Computed values

Within r2SCAN with HSE06's shift, amorphous In59Sn24Ge17 oxide (remark: a learned potential made the glass) is found to have a refractive index at 633 nm of 2.078.
Within r2SCAN with HSE06's shift, a-Zn–In–Mg–O (23.6 at.% Zn, 15.2 at.% In, 7.4 at.% Mg and 53.8 at.% O) (remark: a learned potential made the glass) is found to have a refractive index at 633 nm of 2.056.
Within r2SCAN with HSE06's shift, a-Sn–Mg–Ga–O (27.2 at.% Sn, 6.5 at.% Mg, 2.2 at.% Ga and 64.2 at.% O) (remark: a learned potential made the glass) is found to have a refractive index at 633 nm of 2.007.
Within r2SCAN with HSE06's shift, a-SiC₁.₃₈₁ (ρ = 2.315 g/cm³) (remark: a learned potential made the glass; this method failed a lab check: refractive index) is found to have a refractive index at 633 nm of 2.750.
Within r2SCAN with HSE06's shift, a-In–Si–O (31.7 at.% In, 6.9 at.% Si and 61.4 at.% O) (remark: a learned potential made the glass) is found to have a refractive index at 633 nm of 2.001.
Within r2SCAN with HSE06's shift, a-SiC₀.₆₁₃ (ρ = 2.555 g/cm³) (remark: a learned potential made the glass; this method failed a lab check: refractive index) is found to have a refractive index at 633 nm of 3.352.
Within r2SCAN with HSE06's shift, a-Sn–Zn–O (27.3 at.% Sn, 9.1 at.% Zn and 63.6 at.% O) (remark: a learned potential made the glass) is found to have a refractive index at 633 nm of 2.092.
Within r2SCAN with HSE06's shift, a-In–Zn–Al–Ga–O (26.1 at.% In, 10.1 at.% Zn, 3.8 at.% Al, 2.1 at.% Ga and 58 at.% O) (remark: a learned potential made the glass) is found to have a refractive index at 633 nm of 2.083.
Within r2SCAN with HSE06's shift, a-Sn–Al–Ga–O (26.1 at.% Sn, 5.9 at.% Al, 2.8 at.% Ga and 65.2 at.% O) (remark: a learned potential made the glass) is found to have a refractive index at 633 nm of 2.043.
a-In–Ga–Zn–O (20.8 at.% In, 15.9 at.% Ga, 4.1 at.% Zn and 59.2 at.% O) was studied in r2SCAN with HSE06's shift (remark: a learned potential made the glass), where its refractive index at 633 nm equals 2.046.
a-In–Zn–Sn–O (21.8 at.% In, 15.1 at.% Zn, 5 at.% Sn and 58 at.% O) was studied in r2SCAN with HSE06's shift (remark: a learned potential made the glass), where its refractive index at 633 nm equals 2.136.
Within r2SCAN with HSE06's shift, amorphous Al39Zn35In26 oxide (remark: a learned potential made the glass) is found to have a refractive index at 633 nm of 1.907.